Calculated properties

With r²SCAN, we obtain for UNpWB6 [Pbam] a magnetic moment of 0.00 μB/atom.
With r²SCAN, we obtain for MnPdH3 [C2/c] a magnetic moment of 0.00 μB/atom.